r2SCAN+rVV10 gives the (201) surface plane of tetragonal CsSnTe2 in P4/nmm, tetragonal (remark: perhaps lowered by a distortion) a surface formation energy of 0.18 J m-2. r2SCAN+rVV10 gives the (310) surface plane of monoclinic Al5As3Se3 in Cm, monoclinic (remark: may be polar) a surface formation energy of 0.78 J m-2. r2SCAN+U+rVV10 gives the (001) surface of Cu9O8(O2) in P-1 a surface formation energy of 0.50 J m-2. r2SCAN meta-GGA gives the (310) surface plane of cubic antiperovskite lithium oxide chloride a surface formation energy of 0.67 J m-2. r2SCAN meta-GGA predicts that the (110) surface plane of tetragonal Ba12H5F19 in P-42m, tetragonal has a surface formation energy of 0.45 J m-2. r2SCAN meta-GGA predicts that the (112) surface plane of tetragonal LiCa7Te8F48 in I4mm, tetragonal (remark: perhaps lowered by a distortion) has a surface formation energy of 0.42 J m-2. r2SCAN meta-GGA predicts that the (0001) surface plane of hexagonal Ru3Al in P6_3/mmc, hexagonal has a surface formation energy of 1.99 J m-2. r2SCAN+rVV10 predicts that the (10-1) surface plane of monoclinic Pb2AcIClF5 in C2, monoclinic has a surface formation energy of 0.54 J m-2.